DFT results

(2×1)-reconstructed Ge(100) surface with one OH/H pair on every dimer and all OH on the same side of the row, etch step (*Ge)2(*GeH)Ge(OH) + HCl(g) → (*Ge)2(*GeH)GeCl + H2O(g) (HCl replacing OH), at the Ge that starts bonded to O at 1.80, Ge at 2.44, Ge at 2.45 and Ge at 2.52 Å, whose 1.80 Å bond breaks, 1.28 nm² cell | r2SCAN+rVV10 | length of the new germanium–chlorine bond in the reaction product: 2.20 Å
Si₀.₅Ge₀.₅(100)-2×1 capped with one H per dimer atom, etch step (*Si)2(*SiH)GeH + HCl(g) → (*Si)2GeHCl + *SiH2 (HCl breaking the Ge-Si dimer bond), at a site where one Ge atom starts bonded to H at 1.54, Si at 2.40, Si at 2.41, Si at 2.44 Å, 1.22 nm² cell | r2SCAN+rVV10 (remark: one random arrangement of the alloy) | r(Ge–Cl) for the newly formed bond, product: 2.18 Å | r(Si–H) for the newly formed bond, product: 1.48 Å